Simulation summary

compound & space group & theory & remark & PdPtGe–PdPtSi mixing energy (P1 endmembers as reference) [meV atom⁻¹] \\
\hline
Pd3Pt3Si2Ge & Pm & DFT-PBE & doubtful: it includes the strain energy of another functional's geometry & -10.88 \\